At the HSE06 hybrid DFT level, a neutral Sr vacancy in Sr3NiPtO6 (R-3c) (44-atom cell) (remark: doubtful: the k-mesh, or the interpolation on it, may be too coarse) shows a calculated electronic gap between occupied and empty levels of 0.136 eV.

According to r2SCAN+rVV10, a sheet of Pd5SnSe2 has a calculated electronic gap between occupied and empty levels of 0.000 eV.

According to HISS, Nb substituting for W (next to 6 Te) in W2STe3 (P-3m1) (25% Nb) (remark: doubtful: a hybrid seldom loses a moment, so this one has probably kept a false state from its start) has a calculated electronic gap between occupied and empty levels of 0.000 eV, a M_tot per cell of 0.125 μ_B and a largest local spin magnetic moment μ_spin of 0.113 μ_B.

According to MS-PBEl, Cu substituting for Mg in BaMgF4 (Cmc21) (1 in 4) has a calculated electronic gap between occupied and empty levels of 1.473 eV.

According to DFT (PBEsol), SnGe9Si2 (#8) has a calculated electronic gap between occupied and empty levels of 0.000 eV.

At the DSH level, a neutral vacancy on the Ga sublattice in CsGaS3 (#14) (40-atom cell) shows a calculated electronic gap between occupied and empty levels of 2.469 eV, a M_tot per cell of 1 μ_B and a largest local spin magnetic moment μ_spin of 0.508 μ_B.

According to r2SCAN meta-GGA, V substituting for Al (4-fold site) in rhombohedral Al4C3 (R-3m) (1 in 36) has a calculated electronic gap between occupied and empty levels of 0.397 eV.

At the M06-2X level, copper metasilicate (#51) (remark: not the ground state) shows a calculated electronic gap between occupied and empty levels of 8.149 eV and a largest local spin magnetic moment μ_spin of 0.840 μ_B.

According to PBEsol+D3(BJ), In6N2PAs3 (#1) has a calculated electronic gap between occupied and empty levels of 0.000 eV.

At the r2SCAN+D3(BJ) level, Cd2Hg2Se3Te (P1) shows a calculated electronic gap between occupied and empty levels of 0.017 eV.

According to HSE06 hybrid DFT, a neutral vacancy on the Ge sublattice in ordered Sn0.5Ge0.25Si0.25 (#122) (32-atom cell) has a calculated electronic gap between occupied and empty levels of 0.000 eV.

At the DD-RSH-CAM level, a Br-for-Cl substitution (2-fold site) in H8CdCuO4Cl4 (#2) (1 in 12) shows a calculated electronic gap between occupied and empty levels of 6.346 eV, a M_tot per cell of 3 μ_B and a largest local spin magnetic moment μ_spin of 0.884 μ_B.